r2SCAN+U run on PaNi14Y16TlO56 (No. 12) finished: volume = 11.2 Å³ per atom
the study of doping limits (r2SCAN, against HSE06's band edges) run on ordered Zr0.25Ti0.75O2 (No. 21) finished: p-type doping limit above the valence-band top = 1.89 eV, n-type doping limit below the conduction-band bottom = -0.56 eV
r2SCAN+rVV10 run on AgLiSiS3 (No. 14) finished: formation energy = -0.83 eV per atom
r2SCAN+rVV10 run on chalcopyrite BeSiSb2, (116) slab finished: surface energy = 0.94 J/m²
r2SCAN+rVV10 run on 2H-TaS2 (No. 194) (remark: the magnetic order is undecided) finished: largest atomic moment = 0.30 μB, magnetisation = 0.14 T, size of the spin polarisation at Fermi level = 52 %, lead of parallel spins over the best other order = 3 meV per magnetic atom
r²SCAN run on Ta4Hf2LuN8 (No. 10) finished: bulk modulus = 246 GPa
r²SCAN run on Pt2Ti7C6 (No. 164) finished: density = 7.78 g/cm³, cohesive energy = 6.92 eV/atom, states at Fermi level = 0.32 per eV per atom
r²SCAN run on shandite-type Pb2Pd3S2 finished: volume = 20.8 Å³ per atom
HSE06 run on spinel Al2CdO4 finished: complexity factor of the electrons in HSE06 = 1, electron mass in HSE06, in the lightest direction = 0.35 mₑ, electron mass in HSE06, in the heaviest direction = 0.35 mₑ, assured complexity factor of the electrons in HSE06 = 1, assured density-of-states mass of the electrons in HSE06 = 0.34 mₑ, least vertical distance from the electrons' band to the next, near its edge, in HSE06, up to 5 eV = 4.09 eV
r²SCAN run on ReBa2CsO6 (No. 14) finished: bulk modulus = 56 GPa
r2SCAN+rVV10 run on Be2HgTe3 (No. 36) finished: volume = 25.9 Å³ per atom
r²SCAN run on AlPt4Mn3 (No. 139) finished: density = 13.77 g/cm³, energy above competing phases = 20 meV/atom, cohesive energy = 5.33 eV/atom, states at Fermi level = 0.25 per eV per atom
r²SCAN run on AlFe9 (No. 123) finished: shear modulus = 66 GPa, Young's modulus = 174 GPa
PBEsol run on Mg26LiSe26I (No. 216), (110) slab finished: surface energy = 0.49 J/m²
r²SCAN run on TaAgO3 (No. 62) finished: formation energy = -2.24 eV per atom
r²SCAN run on W9As (No. 129) finished: formation energy = 0.03 eV per atom